With r2SCAN+rVV10, we obtain for RbInS$_{2}$ [C2/c, no. 15] a formation energy per atom of -1.18 eV/atom.
With Boltzmann equation in PET-MAD, on a structure that the potential relaxed and DFT didn't, we obtain for Mg$_{2}$Pt$_{3}$O$_{8}$ [R-3m, no. 166] (temperature: 300) a proportion of lattice thermal conductivity due to interband phonon tunnelling at room temperature (Boltzmann transport, machine-learned interatomic potential) of 1.92 %, a fraction of the scattering of heat-carrying phonons arising from four-phonon (4ph) processes at room temperature in a Boltzmann transport calculation with a machine learning interatomic potential (MLIP) of 5.1 %, a phonon MFP at 50% of cumulative κ$_{L}$ at room temperature from the Boltzmann transport equation with an MLIP of 62.4 nm, an aa component of the lattice thermal conductivity tensor at room temperature (phonon Boltzmann equation, ML interatomic potential) of 23.22 W/m-K, a lattice thermal conductivity κ$_{b}$ at room temperature from BTE calculations with an ML potential of 23.22 W/m-K and a lattice thermal conductivity κ$_{L}$ in the c direction at room temperature from the phonon BTE with a machine learning interatomic potential of 9.77 W/m-K.
With r2SCAN, we obtain for Gd2AsO2 [P-1] an average volume per atom of 19.7 Å³ per atom.
With r2SCAN, we obtain for Zr5Al3C7 [P3m1] (spin-orbit: if heavy) a 300 K resistivity of 8-nm-wide square nanowires from r2SCAN, corrected for spin-orbit interaction where applicable of 47.1 μΩ cm.
Calculations on NaBi$_{3}$S$_{5}$ [C2/m, no. 12] with r2SCAN+rVV10 yield a magnetization M of 0.00 Bohr magnetons per atom.
Calculations on BaNi$_{3}$Ge$_{2}$ [P6$_{3}$/mmc, no. 194] with r2SCAN yield a shear modulus of 28 GPa and a Young's modulus (Y) of 77 GPa.
With r2SCAN+rVV10, we obtain for Rb2PbCl2F2 [Pnma] a shear modulus of 9.1 GPa and a Young's modulus (Y) of 23.9 GPa.
Calculations on GaAl$_{3}$ [R-3m, no. 166] with r2SCAN yield a formation energy per atom of 0.05 eV/atom.